Simulation summary

When a P_Ge center (site 4 of 4) in orthorhombic Ge2Si5 (Imm2) (1 out of 8) is calculated with MACE-MPA-0 (machine-learned potential), the substitution energy is -0.18 eV.

When orthorhombic SnGe(010) (Imm2) (13.1 Å thick hydrogen-passivated film) is calculated with DFT (PBE), the ionization energy is 4.39 eV.

We ran SCAN on a Cl_Se center (next to 3 Nb) in hexagonal MoNbSe4 (P-6m2) (25% Cl substitution) (remark: doubtful: the average over energy may be far from the value at the Fermi level itself, and can even change the other way) and found that its density of states within about 0.4 eV of the Fermi level is 0.017 states/eV per atom.

We ran PBE+D3(BJ) on tetragonal Zn5S2Se2Te (I-4m2) and found that its electron effective mass is 0.10 electron masses.

We ran rev-vdW-DF2 on a nanosheet of rhombohedral GeSb2Te4 (GST-124) (R3m) (1 monolayer) (remark: doubtful) and found that its electron affinity is 4.38 eV.

We ran PBE0@PBE on tetragonal germanium(IV) oxide(001) (8.7 Å thick film) and found that its ionization energy is 8.83 eV.

When a v_Te^{0} center (site 3 of 5) in monoclinic WMo3Se3Te5 (Pm) (24-atom simulation cell, with respect to the elemental phases) is calculated with PBE+D3(BJ), the formation energy is 2.87 eV.

We ran r2SCAN+D3(BJ) on a nanosheet of monoclinic Mo3S4SeTe (Cm) (N = 2 layers) and found that its electron effective mass is 0.52 electron masses.

We ran DFT (PBE) on orthorhombic KNaTe(001) (Pnma) (18.7 Å thick film) and found that its theoretical band gap is 1.81 eV.

When a Br_Te center in rock-salt lanthanum monotelluride (Fm-3m) (1 out of 16) is calculated with rSCAN, the density of states within about 0.4 eV of the Fermi level is 0.693 states/eV per atom.

We ran DFT (PBE) on tetragonal CrAu4(110) (I4/m) (9.2 Å thick film) and found that its work function is 5.01 eV.

When a Zr_Hf center in cubic Hf3GeO8 (P-43m) (1 out of 6) is calculated with revPBE (remark: doubtful: it includes the strain energy of another functional's geometry), the substitution energy is -0.03 eV.

When rhombohedral GeSb2Se4 (R3m) is calculated with DFT (LDA), the volume is 25.0 Å³ per atom.

When bulk Ag2CO3 (monoclinic, P21/m) is measured, the band gap is 2.5 eV. We ran DFT (PBE) on the (001) surface of Ag2CO3 (P21/m) (10.0 Å film) and found that its theoretical band gap is 1.10 eV.

When hcp elemental ruthenium(11-20) (9.5 Å thick film) is calculated with SevenNet-l3i5 (machine-learned potential), the surface energy is 3.18 J/m².

We ran MACE-MPA-0 (machine-learned potential) on cubic ZnHg3S4 (P-43m) and found that its formation energy is -0.29 eV per atom.